DFT results

Compound  System  Functional  Remark  Result
bare W(110) slab  reaction [C8H18O3P]* + MoCl5 → Cl* + [C8H18O3P]MoCl4* at a full inhibitor layer of octylphosphonic acid (bound by OctPO3H2 → PC8H18O3* + ½ H2; 5.4 per nm²), less one molecule per cell,, 1.48 nm² cell  optB88-vdW//r²SCAN+rVV10  not checked against measurements; from a constrained structure, not a true saddle; the reference layer relaxed to a lower form  apparent barrier (transition state vs. separated reactants) -1.60 eV
non-crystalline TiO2 with 4.1 surface OH groups per square nanometer  reaction Ru(acac)2(CO)2 → Ru(acac)(CO)2* + acac* (Ru(acac)2(CO)2 = bis(acetylacetonato)dicarbonylruthenium), 1.46 nm² cell  optB88-vdW//r²SCAN+rVV10  r2SCAN+rVV10 missed its lab check on barriers; one patch of a glass that a learned potential made; the saddle may be that of another motion  apparent barrier (transition state vs. separated reactants) -0.82 eV; highest energy barrier from a minimum lying on the path itself 0.85 eV
bare Cu(100) slab  reaction [C4H9S]* + MoCl5 → Cl* + [C4H9S]MoCl4 at a full inhibitor layer of butanethiol (bound by BuSH → C4H9S* + ½ H2; 5.9 per nm²), 1.01 nm² cell  optB88-vdW//r²SCAN+rVV10  not checked against measurements; a lower path may exist; an inhibitor lifts off the surface, over an unknown barrier; from a constrained structure, not a true saddle; includes a rearrangement of the surface; other bonds change too; the top may be a constrained point on the way into the layer  apparent barrier (transition state vs. separated reactants) 0.73 eV
pristine (100) surface of TiN  reaction SiH3(NSi2H6) → SiH2(NSi2H6)* + H* at a full inhibitor layer of aniline (bound by aniline → C6H6N* + ½ H2; 4.5 per nm²), 1.78 nm² cell  rev-vdW-DF2//r²SCAN+rVV10  not checked against measurements  apparent barrier (transition state vs. separated reactants) 1.58 eV; TS energy on the inhibited surface relative to that on the uninhibited surface, each at its best site 2.06 eV; reaction energy from the separated reactants to the adsorbed products 1.55 eV
bare Ru(0001) slab  reaction Hf(NMe2)4 → C8H23HfN4* + H* (by C-H scission; Hf(NMe2)4 = tetrakis(dimethylamido)hafnium) at a full inhibitor layer of diethyl disulfide (bound by Et2S2 → 2 C2H5S*; 2.5 per nm²), less one molecule per cell,, 1.57 nm² cell  optB88-vdW//r²SCAN+rVV10  not checked against measurements; an unconfirmed saddle  apparent barrier (transition state vs. separated reactants) -0.54 eV; activation energy from the adsorbed state 0.61 eV; TS energy on the inhibited surface relative to that on the uninhibited surface, each at its best site 2.19 eV
OH-covered m-HfO2(-111) (terminal hydroxyls: 2.3 nm⁻², bridging hydroxyls: 2.3 nm⁻²)  reaction O-H* + MoO2Cl2 → O-MoO2Cl* + HCl at a full inhibitor layer of (dimethylamino)trimethylsilane (bound by SiMe3(NMe2) + H* → SiC3H9* + C2H7N; 3.1 per nm²), 1.31 nm² cell  HSE06-D3(BJ)//r²SCAN+rVV10  not checked against measurements; from a constrained structure, not a true saddle; the products lie above the transition state  apparent barrier (transition state vs. separated reactants) 1.04 eV; TS energy on the inhibited surface relative to that on the uninhibited surface, each at its best site 3.03 eV
wurtzite CoO(0001) with 5.7 bridging OH per nm² (a model of cobalt's native oxide)  reaction [C4H9O3P]H* + Ru(EtCp)2 → [C4H9O3P]Ru(EtCp)* + EtCpH (Ru(EtCp)2 = bis(ethylcyclopentadienyl)ruthenium) at a full inhibitor layer of butylphosphonic acid (bound by BuPO3H2 → PC4H10O3* + H*; 2.8 per nm²), 1.40 nm² cell  r²SCAN+rVV10  not checked against measurements; an unconfirmed saddle  apparent barrier (transition state vs. separated reactants) 1.19 eV; activation energy from the adsorbed state 2.18 eV
non-crystalline SiO2 with 4.1 surface OH groups per square nanometer  reaction O-[C3H9Si]* + AlH3(NMe3) → O-AlH2(NMe3)* + [C3H9Si]H (AlH3(NMe3) = trihydrido(trimethylamine)aluminium) at a full inhibitor layer of (dimethylamino)trimethylsilane (bound by SiMe3(NMe2) + H* → SiC3H9* + C2H7N; 2.8 per nm²), 1.45 nm² cell  ωB97M-V//r²SCAN+rVV10  not checked against measurements; one patch of a glass that a learned potential made; the slab has a lower form  apparent barrier (transition state vs. separated reactants) 0.51 eV; activation energy from the adsorbed state 1.02 eV; reaction energy from the separated reactants to the adsorbed products -0.64 eV; reaction energy including product desorption, relative to the separated reactants -0.48 eV
bare Mo(110)  reaction Mo(CO)6 → Mo(CO)5* + CO* at a full inhibitor layer of diethyl sulfide (bound by Et2S → C2H5S* + C2H5*; 2.6 per nm²), 1.54 nm² cell  optB88-vdW//r²SCAN+rVV10  not checked against measurements; other bonds change too; the inhibitors move aside, over an unknown barrier; the top may be a constrained point on the way into the layer  apparent barrier (transition state vs. separated reactants) 0.85 eV; TS energy on the inhibited surface relative to that on the uninhibited surface, each at its best site 5.17 eV
amorphous Si3N4 surface with 4.3 NH2 nm⁻² and 4.3 NH nm⁻²  reaction Ru(tmm)(CO)3 → Ru(tmm)(CO)2* + CO (Ru(tmm)(CO)3 = tricarbonyl(trimethylenemethane)ruthenium) at a full inhibitor layer of octylphosphonic acid (bound by OctPO3H2 + NH2* → PC8H18O3* + NH3; 4.3 per nm²), less one molecule per cell,, 1.16 nm² cell  ωB97M-V//r²SCAN+rVV10  not checked against measurements; a lower path may exist; a structure isn't fully relaxed; energies may be too low, as the slab itself rearranged; from a constrained structure, not a true saddle; its edge-sharing tetrahedra may be unusually reactive; one patch of a glass that a learned potential made; the reference layer relaxed to a lower form; the slab has a lower form  apparent barrier (transition state vs. separated reactants) 5.78 eV; activation energy from the adsorbed state 6.56 eV; TS energy on the inhibited surface relative to that on the uninhibited surface, each at its best site 4.93 eV